{"compound": "the gas-phase dissociation Si(NSi2H6) → Si + NSi2H6", "method": "CCSD(T)//ωB97X-D3(BJ)", "remark": "not checked against measurements", "bond dissociation energy at 0 K [eV]": 4.54}
{"compound": "W in place of one Ni atom 0.7 Å below the Ni-terminated δ-Ni2Si(100) surface", "system": "axes b < a < c", "method": "r2SCAN+rVV10 on rescaled rev-vdW-DF2 geometries", "remark": "the same calculation in rev-vdW-DF2 missed its lab check on pure metals", "impurity segregation energy, E(this site) − E(same site type 3.8 Å deep) [eV]": 0.34}
{"compound": "baddeleyite (zirconia)", "system": "defect pair of chlorine at the oxygen position and a vacancy on the zirconium sublattice, charge -3, on the O site with 3 Zr at 2.05 to 2.16 Å, atom: Cl with 2 Zr at 2.50 to 2.59 Å and 9 O at 2.74 to 3.15 Å, part of the defect", "method": "r²SCAN", "net Bader charge on Cl in the ground state [e]": -0.67}
{"compound": "gaseous Si(O)MeCl", "system": "name: chloro(methyl)oxosilicon", "method": "CCSD(T)//ωB97X-D3(BJ)", "remark": "not checked against measurements", "vertical ionization energy [eV]": 10.78, "IE_ad [eV]": 10.22, "adiabatic electron affinity [eV]": 1.04, "first VDE of the corresponding monoanion [eV]": 2.13}
{"compound": "gas-phase reaction AlH(CH3)F → AlH(CH3) + F", "method": "ωB97M-V//PBE0-D3(BJ)", "remark": "not checked against measurements", "molar reaction enthalpy at 298 K [kJ mol⁻¹]": 670.9}
{"compound": "Si dangling bond (backed by three N) near the interface of SiO2 on Si3N4", "system": "6.8 Å deep in a-Si3N4, measured from interface 1", "method": "HSE", "remark": "one site in one model; a metastable level; the glass itself may hold the carrier; a nearby site is lower; a lower state of another sort isn't counted; this method missed its lab check", "(+1/0) charge transition level above the a-Si3N4 VBM [eV]": 3.66, "E_CBM(a-Si3N4) − ε(+1/0) [eV]": 0.78, "(+1/0) charge transition level above the a-SiO2 VBM [eV]": 6.07, "E_CBM(a-SiO2) − ε(+1/0) [eV]": 1.40}
{"compound": "GaF3(01-12) with one added GaF3 unit", "system": "added Ga atom (originally bonded to 6 F) carrying 1 acac (the surface has 1 F fewer), cell area 2.01 nm²", "method": "r2SCAN+rVV10", "Bader charge on Ga [e]": 2.16, "sum of the Bader charges of the ligands [e]": -0.52, "outward atomic displacement of Ga [angstrom]": -0.09, "shortest bond distance from the Ga atom to the surface [angstrom]": 1.90, "number of surface atoms still bonded to the Ga atom": 4}
{"compound": "amorphous multicomponent oxide with In, Ga and Zn cations in a mole ratio of 2:1:2", "system": "O atom (bonded to 1 In, 1 Ga and 1 Zn at 1.82 to 2.13 Å), quenched structure 2, no defects", "method": "r2SCAN with semicore states", "remark": "such values missed their lab check; a learned potential made the glass", "oxygen-17 quadrupolar coupling C_Q [MHz]": 5.17}